First-principles data

alpha-quartz SiO2 [P3221], C on Si's site next to interstitial Cu, charge 0, spin 1/2, about C2 symmetry, nucleus: C with 2 O at 1.28 Å and 1 Cu at 1.91 Å, part of the defect, 1.91 Å from the atom with the most spin
functional: DD-PBE0 on HSE06 geometries
A_iso(¹³C): 290 MHz
¹³C anisotropic hyperfine parameter b (A∥ = a + 2b): 12.7 MHz
local spin population from Voronoi analysis: 0.128 electrons

Si-I, complex of a substitutional C impurity and a C interstitial, charge -1, spin 1/2, about C2v symmetry, nucleus: C with 1 C at 1.44 Å and 2 Si at 1.85 Å, part of the defect, 1.44 Å from the atom with the most spin
functional: PBEsol on HSE06 geometries
A_iso(¹³C): -12.8 MHz
¹³C anisotropic hyperfine parameter b (A∥ = a + 2b): 1.66 MHz
local spin population from Voronoi analysis: 0.029 electrons

4H-SiC, complex of a F atom occupying a C lattice site and an O interstitial, 4H polytype, charge 0, spin 1/2, on the quasi-cubic site of C, about Cs symmetry, nucleus: C with 4 Si at 1.87 to 1.89 Å, 4.54 Å from the atom with the most spin, mean of 2 alike
functional: r²SCAN on HSE06 geometries
remark: probably depends on the cell's size; in a test radical the isotropic part was over 25% off the all-electron value
A_iso(¹³C): 17.0 MHz
¹³C anisotropic hyperfine parameter b (A∥ = a + 2b): 0.46 MHz

diamond (C), substitutional Ti impurity, charge -1, spin 1/2, about D2d symmetry, nucleus: C with 4 C at 1.54 Å, 4.36 Å from the atom with the most spin, mean of 8 alike
functional: DD-PBE0 on HSE06 geometries
A_iso(¹³C): 2.27 MHz
¹³C anisotropic hyperfine parameter b (A∥ = a + 2b): 0.28 MHz
local spin population from Voronoi analysis: 0.001 electrons

A-La₂O₃, C atom occupying a La lattice site, charge +3, spin 1, about C1 symmetry, nucleus: C with 3 O at 1.28 to 1.31 Å and 2 La at 3.10 to 3.21 Å, part of the defect, 3.82 Å from the atom with the most spin
functional: r²SCAN on HSE06 geometries
remark: a lower, rearranged state exists; not fully relaxed; in a test radical the isotropic part was over 25% off the all-electron value
A_iso(¹³C): -2.72 MHz
¹³C anisotropic hyperfine parameter b (A∥ = a + 2b): 0.38 MHz